DFT results

Compound & Symmetry & Case & Method & Remark & Result \\
\hline
CsTlGe2Cl6 & P4/mmm & - & DFT (PBE) & - & harmonic mean of the directional hole effective masses 0.061 m_e \\
cesium iodide & Fm$\bar{3}$m & +3% biaxial strain in the (001) plane & PBE+D3(BJ) & - & harmonic mean of the directional hole effective masses 1.328 m_e; E(ε) − E(0) 7.388 meV atom⁻¹; mean in-plane stress (negative in compression) 0.641 GPa \\
HfZrSe4 & - & sheet, +2.4% uniaxial strain in its plane, at right angles to a shortest lattice vector & DFT (PBE) & - & harmonic mean of the directional hole effective masses 0.166 m_e \\
ordered MoS$_{0.5}$Te$_{1.5}$ & Imm2 & +0.5% biaxial strain in the (010) plane & r2SCAN+rVV10 & - & harmonic mean of the directional hole effective masses 1.347 m_e; E(ε) − E(0) 0.566 meV atom⁻¹; mean in-plane stress (negative in compression) 0.865 GPa \\
ordered ZnS$_{0.6}$Se$_{0.4}$ & R3m & +3% shear strain between [11-20] and [1-100] & DFT-LDA & - & harmonic mean of the directional hole effective masses 0.355 m_e \\
Na2CuClBr2 & P3m1 & on the lattice of Ag2CuClBr2 & DFT (PBE) & - & harmonic mean of the directional hole effective masses 2.411 m_e \\
strontium lead hafnium oxide SrPbHf$_{2}$O$_{6}$ & P4/mmm & - & r2SCAN meta-GGA & doubtful & harmonic mean of the directional hole effective masses 1.559 m_e \\
CuScCl$_{2}$Br$_{2}$ & Cm & - & DFT-LDA & doubtful & harmonic mean of the directional hole effective masses 1.698 m_e \\
ordered In$_{0.5}$Al$_{0.5}$BP$_{2}$ & Amm2 & - & AM05 & - & harmonic mean of the directional hole effective masses 0.265 m_e \\
CSi$_{9}$ & I$\bar{4}$ & - & DFT (PBEsol) & - & harmonic mean of the directional hole effective masses 0.351 m_e; polycrystalline shear modulus in the Voigt-Reuss-Hill approximation 72.19 GPa; Young's modulus (Voigt–Reuss–Hill average) 177.5 GPa; C$_{11}$ 190.3 GPa; C$_{12}$ 60.34 GPa \\
ZnCdIn4Se8 & C2 & +0.5% uniaxial strain along [001] & r2SCAN meta-GGA & - & harmonic mean of the directional hole effective masses 0.345 m_e; E(ε) − E(0) 0.090 meV atom⁻¹; uniaxial stress (+ tensile, − compressive) 0.234 GPa \\
ordered Sn$_{0.5}$Ge$_{0.5}$S$_{0.25}$Se$_{0.75}$ & Pm & - & rev-vdW-DF2 & - & harmonic mean of the directional hole effective masses 0.355 m_e \\
zinc aluminate spinel & - & -1.2% biaxial strain in the (001) plane & PBEsol+U & - & harmonic mean of the directional hole effective masses 1.292 m_e \\
TlGaSeTe & Fmmm & +2% uniaxial strain along [100] & DFT (PBE) & - & harmonic mean of the directional hole effective masses 0.494 m_e; E(ε) − E(0) 2.225 meV atom⁻¹; uniaxial stress (+ tensile, − compressive) 1.226 GPa \\
LiSbBr$_{4}$ & - & atomically thin sheet & PW91 & doubtful & harmonic mean of the directional hole effective masses 1.034 m_e \\
MoSeTe & - & atomically thin sheet, +1.5% uniaxial strain in its plane, at right angles to a shortest lattice vector, other dimensions held & DFT (PBEsol) & doubtful & harmonic mean of the directional hole effective masses 0.786 m_e \\
Ga3P2As & Cc & -3% biaxial strain in the (001) plane, other dimensions held & DFT-LDA & - & harmonic mean of the directional hole effective masses 0.182 m_e \\
magnesium zinc oxide MgZn$_{5}$O$_{6}$ & Cm & +2.4% biaxial strain in the (001) plane & vdW-DF-cx & - & harmonic mean of the directional hole effective masses 0.596 m_e; E(ε) − E(0) 7.226 meV atom⁻¹; mean in-plane stress (negative in compression) 3.944 GPa \\
ordered Ge$_{0.75}$Sn$_{0.25}$O$_{2}$ & P2/m & - & DFT (PBEsol) & - & harmonic mean of the directional hole effective masses 1.337 m_e \\
cubic perovskite potassium lead tribromide & Pm$\bar{3}$m & - & DFT (PBEsol) & - & harmonic mean of the directional hole effective masses 0.126 m_e; polycrystalline shear modulus in the Voigt-Reuss-Hill approximation 7.70 GPa; Young's modulus (Voigt–Reuss–Hill average) 20.65 GPa; C$_{11}$ 52.76 GPa; C$_{12}$ 5.94 GPa \\
thallium manganese fluoride & Pm$\bar{3}$m & - & r2SCAN meta-GGA & doubtful & harmonic mean of the directional hole effective masses 3.763 m_e \\
ordered ZnSe$_{0.25}$Te$_{0.75}$ & P3m1 & - & WC & - & harmonic mean of the directional hole effective masses 0.180 m_e \\
ordered Ge$_{0.25}$Sn$_{0.75}$O$_{2}$ & Pmmm & - & DFT (PBE) & - & harmonic mean of the directional hole effective masses 1.596 m_e \\
Sr2ZrSnO6 & I4/m & +1.5% biaxial strain in the (001) plane & DFT (PBEsol) & doubtful & harmonic mean of the directional hole effective masses 2.144 m_e \\